First-principles data

Crystal; Symmetry; Theory; Result
La4RhPtTe2; P2/m, No. 10; r2SCAN+SOC; near-Fermi-level density of states (DOS, window half-width ≈ 0.4 eV) 0.588 states/eV per atom
Zr7CrN8; R-3m, No. 166; r2SCAN meta-GGA; "near-Fermi-level density of states (DOS, window half-width ≈ 0.4 eV) 0.310 states/eV per atom; spin polarisation of the electronic states near the Fermi level -5.85 %; highest spin magnetic moment among all atomic sites 2.376 μ_B"